{"compound": "Nb₃Cu", "space_group": "Cmmm", "system": "lattice parameters set to V₃Cu values", "method": "DFT-PBEsol", "K0 [GPa]": 442}
{"compound": "Al₅B₂P₂As₅", "space_group": "R3m", "system": "biaxial ε∥ = +2%, (0001) plane", "method": "SCAN", "computed direct band gap [eV]": 0.591}
{"compound": "Fe₂PtNi₉", "space_group": "P4/mmm", "method": "MACE-MPA-0 (machine-learned potential)", "G_Hill [GPa]": 97.27, "aggregate Young's modulus Y (VRH) [GPa]": 253.1, "elastic modulus C11 [GPa]": 292.9, "elastic modulus C12 [GPa]": 172.2, "elastic modulus C13 [GPa]": 168.5, "elastic modulus C33 [GPa]": 303.5}
{"compound": "PrIrSi", "space_group": "P4/nmm", "method": "DFT-PBEsol", "formation energy from the elements [eV atom⁻¹]": -0.94}
{"compound": "PbSiGe₂", "space_group": "Amm2", "system": "ε_[100] = +1.6%, uniaxial", "method": "PET-OMat-S (machine-learned potential)", "E_strained − E_unstrained [meV/atom]": 1.347, "uniaxial stress (+ tensile, − compressive) [GPa]": 1.008}
{"compound": "Ba₂CaTaS₆", "space_group": "C2/m", "method": "DFT-PBEsol", "density of states within about 0.2 eV of the Fermi energy [states/eV per atom]": 0.607}
{"compound": "WO₃", "space_group": "P4̄2₁m", "method": "DFT-HSE06", "computed bandgap energy [eV]": 2.45, "experiment": "WO3 (P21/c): band gap = 2.8 eV (n-type)"}
{"compound": "CH₇N₇O₄", "space_group": "Pc", "method": "HISS", "computed bandgap energy [eV]": 4.50}
{"compound": "NaCaClBr₂", "space_group": "Cmcm", "method": "TASK", "directional harmonic mean hole mass ⟨1/mh*⟩⁻¹ [m0]": 1.645}
{"compound": "KNbSe₃", "space_group": "Pm3̄m", "method": "DFT-HSE06", "density of states within about 0.2 eV of the Fermi energy [states/eV per atom]": 0.307}
{"compound": "Rb₂LiPF₆", "space_group": "Fm3̄m", "method": "DFT-HSE06", "computed direct band gap [eV]": 5.651}
{"compound": "C₄H₂₀B₄Cl₂N₂O₆", "space_group": "P1̄", "system": "under 2 GPa", "method": "DFT (LDA)", "computed bandgap energy [eV]": 3.61}